HISS + transition-state theory with r2SCAN prefactors gives interstitial hydrogen in amorphous indium tin zinc oxide (In:Sn:Zn = 3:1:2) (mean over samples) (remark: a learned potential made the glass; the activation energy is too high, to judge by measurements on In-Ga-Zn oxides) a log D (base 10, D in cm²/s) for the +1 charge state at 100 °C of -17.3, a log D (base 10, D in cm²/s) for the +1 charge state at 200 °C of -14.0, a log D (base 10, D in cm²/s) for the +1 charge state at 300 °C of -11.9 and a log D (base 10, D in cm²/s) for the +1 charge state at 400 °C of -10.4. HSE06 + transition-state theory with r2SCAN prefactors predicts that interstitial H in amorphous In-Si oxide (In:Si = 5:1) (155-atom sample no. 2) (remark: a learned potential made the glass; the activation energy is too high, to judge by measurements on In-Ga-Zn oxides) has a log D (base 10, D in cm²/s) for the +1 charge state at 100 °C of -18.5, a log D (base 10, D in cm²/s) for the +1 charge state at 200 °C of -14.9, a log D (base 10, D in cm²/s) for the +1 charge state at 300 °C of -12.5 and a log D (base 10, D in cm²/s) for the +1 charge state at 400 °C of -10.9. HSE06 + transition-state theory with r2SCAN prefactors gives interstitial H in amorphous In-Ga oxide (In:Ga = 1:5) (180-atom sample no. 4) (remark: a learned potential made the glass; the activation energy is too high, to judge by measurements) a log D (base 10, D in cm²/s) for the +1 charge state at 100 °C of -18.7, a log D (base 10, D in cm²/s) for the +1 charge state at 200 °C of -15.0 and a log D (base 10, D in cm²/s) for the +1 charge state at 300 °C of -12.6. HISS + transition-state theory with r2SCAN prefactors predicts that interstitial hydrogen in amorphous Ga2O3 (180-atom sample no. 4) (remark: a learned potential made the glass; the activation energy is too high, to judge by measurements) has a trap-limited defect diffusivity at 100 °C as log10(D in cm²/s), EF at the CBM, trapping in charge state -1 of -30.5, a trap-limited defect diffusivity at 200 °C as log10(D in cm²/s), EF at the CBM, trapping in charge state -1 of -24.3, a trap-limited defect diffusivity at 300 °C as log10(D in cm²/s), EF at the CBM, trapping in charge state -1 of -20.2 and a trap-limited defect diffusivity at 400 °C as log10(D in cm²/s), EF at the CBM, trapping in charge state -1 of -17.3. DD-PBE0 + transition-state theory with r2SCAN prefactors predicts that interstitial H in amorphous In-Ga-O with an In/Ga atomic ratio of 1/2 (180-atom sample no. 7) (remark: a learned potential made the glass; the activation energy is too high, to judge by measurements) has a log D (base 10, D in cm²/s) for the +1 charge state at 100 °C of -19.7 and a log D (base 10, D in cm²/s) for the +1 charge state at 200 °C of -16.0. HSE06 + transition-state theory with r2SCAN prefactors gives an extra H atom placed interstitially in amorphous In-Ga-Sn-Zn oxide with In:Ga:Sn:Zn = 2:1:1:2 (145-atom sample no. 5) (remark: a learned potential made the glass; the activation energy is too high, to judge by measurements on In-Ga-Zn oxides) a log D (base 10, D in cm²/s) for the +1 charge state at 100 °C of -18.5, a log D (base 10, D in cm²/s) for the +1 charge state at 200 °C of -14.8, a log D (base 10, D in cm²/s) for the +1 charge state at 300 °C of -12.4 and a log D (base 10, D in cm²/s) for the +1 charge state at 400 °C of -10.7. HSE06 (relaxed in HSE06) + transition-state theory with r2SCAN prefactors gives interstitial H in amorphous In-Zn-O with an In/Zn atomic ratio of 2/1 (168-atom sample no. 4) (remark: a learned potential made the glass; the activation energy is too high, to judge by measurements) a log D (base 10, D in cm²/s) for the +1 charge state at 100 °C of -17.4, a log D (base 10, D in cm²/s) for the +1 charge state at 200 °C of -14.2, a log D (base 10, D in cm²/s) for the +1 charge state at 300 °C of -12.0 and a log D (base 10, D in cm²/s) for the +1 charge state at 400 °C of -10.6. DD-PBE0 + transition-state theory with r2SCAN prefactors predicts that interstitial H in amorphous Ga-Zn-O with an Ga/Zn atomic ratio of 5/1 (174-atom sample no. 2) (remark: a learned potential made the glass; the activation energy is too high, to judge by measurements) has a trap-limited defect diffusivity at 100 °C as log10(D in cm²/s), EF at the CBM, trapping in charge state -1 of -28.5, a trap-limited defect diffusivity at 200 °C as log10(D in cm²/s), EF at the CBM, trapping in charge state -1 of -22.8, a trap-limited defect diffusivity at 300 °C as log10(D in cm²/s), EF at the CBM, trapping in charge state -1 of -19.2 and a trap-limited defect diffusivity at 400 °C as log10(D in cm²/s), EF at the CBM, trapping in charge state -1 of -16.6.